DFT results

CdS4Se2Zn5 in P3m1, +4.5% [0001]/[11-20] shear strain; DFT-LDA; strain energy per atom: 3.317 meV atom⁻¹; τ: 1.146 GPa
chalcopyrite ZnGeAs2 in I-42d, +3.6% biaxial strain in the (001) plane, other dimensions held; DFT (PBEsol); strain energy per atom: 25.30 meV atom⁻¹; mean in-plane stress (negative in compression): 4.653 GPa